Calculated properties

Within r2SCAN, Ga on an interstitial site at the Shockley partial with a 30° angle between Burgers vector and dislocation line in Si (Fd3̄m) (Burgers vector 1/6⟨112⟩, line along ⟨110⟩, glide plane (111), core structure: glide set, with its core atoms paired along the line, one defect per 15.4 Å of line) is found to have a nearest-neighbor distance of Ga at the dislocation core, charge state +1 of 2.64 angstrom, a Löwdin Q(Ga), core site, charge state +1 of 0.09 e, a lowest-energy site to core center distance (q = +1) of 0.5 angstrom and an excess Voronoi cell volume in the defect-free core at its preferred segregation site (charge state +1) of 5.3 %. Within PBEsol, a self-supporting film (orientation (110), thickness 1.1 nm) of Ni (Fm3̄m) (9 atomic layers) (remark: this method missed its lab check on elements' work functions) is found to have a work function of 4.63 eV. Within DD-PBE0 on HSE06 geometries, Ca on Al's site next to Ga on Al's site in wurtzite AlN (P63mc) (charge +1, spin 1, about C1 symmetry, nucleus: N with 2 Al at 1.90 to 1.93 Å, 1 Ga at 1.95 Å and 1 Ca at 2.22 Å, with the most spin) is found to have a ¹⁴N Fermi contact hyperfine constant of 11.8 MHz, a ¹⁴N anisotropic hyperfine constant b (A∥ = a + 2b) of 18.0 MHz, a ¹⁴N nuclear quadrupole coupling constant of 4.89 MHz and a spin density integrated over the atom's Voronoi cell of 0.755 electrons. the reaction of the SiGe model cluster GeH(SiH₃)₂-SiH₃ with HF₂⁻ and NH₄⁺ in water that breaks the Ge–Si bond (3 further explicit waters, etchant at 1 mol/L, its parts already together, direct path with no adduct) was studied in LC-ωPBE-D3(BJ)/SMD//B3LYP-D4 (remark: this method missed its lab check; ωB97M-V's barriers for Ge and SiGe are far above those from measured etch rates), where its ΔG‡ at 25 °C (maximum rise in G from the reactants or any prior minimum) equals 186.0 kJ/mol and its log10 of the Eyring rate constant per bond (s⁻¹) at 25 °C and 1 M preassociated etchant equals -19.8.